DFT results

Within LAK ΔSCF on r2SCAN geometries, a Ti atom (bonded to 5 N at 2.00 to 2.13 Å and 1 F at 2.17 Å; bonded to the added F; 4.1 Å into the electrode from the electrode's outer plane) at interstitial F (2.3 Å into the electrode from the electrode's outer plane) in a stack of amorphous HfO2 film with TiN(001) top and bottom electrodes and 5.2 × 10¹⁴ cm⁻² of extra oxygen (remark: atoms' shifts narrowly missed their lab check; one small model of the interface; the stack has a lower, rebuilt form; includes a wider rearrangement of the stack; atoms move off their sites; a lower structure may be missing) is found to have a Ti 2p binding energy shift with respect to the same atom without the defect of -0.09 eV.
Within r2SCAN ΔSCF, a complex of a F-on-O substitution and a F-on-O substitution in rutile TiO2 (charge +2, atom: Ti with 5 O at 1.84 to 1.94 Å and 1 F at 2.11 Å, 2.1 Å from the defect) (remark: such values missed their lab check, which had only other elements) is found to have a Ti 2p core-level shift (CLS) referenced to the ideal bulk crystal of -0.01 eV, an initial-state component of the titanium 2p XPS chemical shift, referenced to the defect-free host of -0.08 eV and a final-state term of the Ti 2p CLS (referenced to the defect-free bulk) of 0.07 eV.